DFT results

HISS gives the H<sub>i</sub>–Fe<sub>i</sub> complex in diamond cubic elemental silicon (Fd-3m) (spin magnetic moments of 3 and 2 μB in charge states +2 and +1, respectively, metastable in charge state +2) (remark: such values missed their lab check) an emission width at 0 K (electron capture at charge +2) of 0.11 eV.
PBEsol ΔSCF on r2SCAN geometries predicts that Ag<sub>Ga</sub> in indium gallium zinc oxide (InGaZnO<sub>4</sub>) (P2/m) (Ga and Zn ordered in rows, charge 0, atom: O with 1 Ag at 1.99 Å and 3 In at 2.23 to 2.26 Å, 2.0 Å from the defect) (remark: such values missed their lab check; less sure, as charge may have moved towards the hole) has a core-level O 1s binding-energy shift (relative to the same site in the perfect crystal) of 0.15 eV and a core-level O 1s binding-energy shift (relative to the mean over O's sites in the perfect crystal) of 0.03 eV.
PBEsol ΔSCF on r2SCAN+rVV10 geometries gives a Cl atom (bonded to Si of the surface) of reacted ZrCl4 (split into Cl3Zr (on O) and Cl (on Si)) on dried amorphous SiO<sub>2</sub> surface with strained, exposed Si and a free OH density of 1.4 nm⁻² (surface coverage 0.69 nm⁻²) (remark: its lab check passed, but had no case like this; one small patch, and a learned potential made the glass; the surface is metastable, as it has a lower form; other products may be lower) a core-level Cl 2p3/2 binding energy (from the vacuum level of the adsorbate-free surface, calibrated to one measured line) of 205.96 eV.
harmonic transition-state theory on RPBE//rev-vdW-DF2 gives bond cleavage in SiH<sub>3</sub>Cl* giving SiH<sub>2</sub>Cl* + H* on Si-terminated C54-TiSi<sub>2</sub>(111) after preadsorption of 10.3 Cl atoms nm⁻² (supercell area of 1.36 nm²) (remark: the layer has a lower arrangement that the search missed; the surface itself rearranges; counts from the reactant's rearranged layer; the top may be too high, as its layer is in a higher form than the reactant's; may include a further rebuilding of the surface) a log10 of the reaction probability per collision from the gas (300 °C, if the layer doesn't block it) of -22.4.
DFT (r2SCAN) predicts that Cl occupying the oxygen site in amorphous 1:3:2 In-Ga-Zn oxide (charge +1, as a chloride ion, with Cl bonded to Zn at 2.27 Å, Zn at 2.55 Å, Ga at 2.59 Å, In at 2.87 Å) (remark: a learned potential made the glass) has a highest harmonic wavenumber of the defect's atoms, with the host held of 313 cm-1 and a Bader charge of that Cl of -0.65 e.
PW6B95-D3(BJ) on a saddle from the learned potential OrbMol-v2 gives the oxidative addition reaction RuCl4 + NH3 → RuH(NH2)Cl4 in the gas phase (remark: not checked against measurements; DFT didn't confirm this saddle; a ground state's spin is unsure) a transition-state electronic energy relative to the separated reactants (triplet path) of 219.9 kJ/mol.
ωB97M-V//ωB97X-D3(BJ) gives dissociative electron attachment to gas-phase AcOH producing HOCO⁻ and CH<sub>3</sub> (parent molecule: acetic acid) (remark: not checked against measurements) a thermochemical threshold energy at 0 K of 2.58 eV.
RPBE ΔSCF on r2SCAN+rVV10 geometries gives a surface Cu atom (bonded to 9 Cu, and to Si of the adsorbate; level with the adsorbate-free surface's top heavy atom; Cu-Cu 2.48 to 2.56 Å, Cu-adsorbate Si 2.53 Å; one of 2 alike) beside reacted Si2H6 (split into 2 × SiH3 (on Cu)) on uncovered (111) face of copper (surface coverage 1.14 nm⁻²) (remark: its lab check passed, but had no case like this; other products may be lower) a core-level Cu 2p3/2 binding energy (from the Fermi level, calibrated to one measured line) of 932.75 eV and a core-level Cu 2p3/2 binding-energy shift (relative to the substrate's own line) of -0.06 eV.